Simulation summary

Calculations on tetragonal As4 O3 Si3 Y2 in P-421m with SevenNet-0 (machine-learned potential) yield a formation energy of -1.34 eV per atom. With PBE, we obtain for PbNbO3 in Pm-3m a lattice constant a of 4.076 Å, a density of 8.537 g/cm³ and a mean distance to the nearest neighbour of 2.207 Å. Calculations on rutile-type MgH2 with PBEsol+D3(BJ)-ATM (remark: without LO-TO splitting) yield a highest zone-center phonon frequency of 1516 cm⁻¹. With PBEsol, we obtain for ZrHfO4 in P-4m2 a formation energy of -3.51 eV per atom.